compound & symmetry & system & functional & result \\
\hline
(10$\bar{1}$4)-oriented Ti$_9$C$_4$O$_2$ surface & No. 165 & - & r²SCAN & surface energy γ 2.1 J m-2 \\
Mg$_{24}$Zn$_4$V$_3$MoO$_{32}$ & No. 123 & - & r2SCAN+U & formation energy from the elements -2.7 eV atom⁻¹ \\
Cs$_2$Rb$_6$K$_6$Si$_4$Te$_3$F$_{24}$ & No. 119 & - & r²SCAN & shear modulus 8 GPa; elastic modulus (E) 20 GPa \\
Sr3La2Te2O12 & P21/c & - & r²SCAN & net spin moment 0.0 Bohr magnetons per atom \\
copper titanium oxide (Cu$_2$Ti$_5$O$_{12}$) & No. 14 & - & r2SCAN+U & mean atomic volume 10 Å3/atom \\
rutile tin(IV) oxide & - & - & r²SCAN & net spin moment 0.0 Bohr magnetons per atom \\
Sc4TaC4 & C2/m & (010) surface & r²SCAN & electron work function 2.7 eV \\
BaZn3Al2 & C2 & - & r²SCAN & formation energy from the elements -0.2 eV atom⁻¹ \\
beryllium cobalt aluminum oxide (BeCo$_2$Al$_6$O$_{12}$) & No. 166 & - & HSE06, on the structure from r2SCAN+U & ion-clamped dielectric constant 3.18 \\
lanthanum nickel nitride (La$_2$NiN) & No. 63 & (130) facet, NM calculation & r²SCAN & electron work function 2.9 eV \\
calcium cobalt boride (CaCoB$_2$) & No. 62 & elements: metals & r²SCAN & E$_{form}$ of the lowest-energy stoichiometric antisite pair 1.59 eV \\
(010)-oriented CrB-type zirconium cobalt surface & - & - & r2SCAN+rVV10 & surface energy γ 1.8 J m-2 \\
calcium copper aluminum oxide (CaCu$_3$Al$_4$O$_{12}$) & No. 204 & - & r²SCAN & net spin moment 0.1 Bohr magnetons per atom \\
Rb3Nd3SeS5 & P63 & (11-20) surface & r²SCAN & surface energy γ 0.5 J m-2 \\
Ba$_2$SiS$_3$F$_2$ & No. 62 & potassium atom occupying a barium lattice site (K$_{\mathrm{Ba}}$) & the study of a defect (r2SCAN+rVV10, against HSE06's band edges, with one trapped carrier's self-interaction removed) & ΔE$_f$ of the defect at midgap under optimal growth conditions for its formation 0.38 eV \\
sodium titanium nitride (Na$_2$Ti$_9$N$_{12}$) & No. 12 & - & GGA-PBEsol & net spin moment 0.0 Bohr magnetons per atom \\